Calculated properties

| formula | space group | case | functional | computed VBM–CBM gap [eV] |
|---|---|---|---|---|
| Ba3 N1 Sb1 | Imma | spin-restricted | DFT-r2SCAN | 0.13 |
| Ge1 Mg4 O16 Ti5 | Cm | - | r2SCANh | 3.87 |
| Ag8 Al7 B1 O32 Zn16 | I-42m | - | r2SCANh | 1.62 |
| O1 Sr3 Te2 | C2/c | - | DFT-r2SCAN | 2.92 |
| scheelite-type LaAsO4 | - | - | DFT-HSE06 | 6.26 |
| lanthanum gadolinium bismuth oxide LaGd15Bi16O48 | R3 | - | DFT-HSE06 | 3.88 |
| titanium carbide Ti4C3 | C2/m | - | DFT-r2SCAN | 0.00 |
| hafnium zirconium tin nitride Hf2ZrSnN | Cmcm | - | DFT-r2SCAN | 0.00 |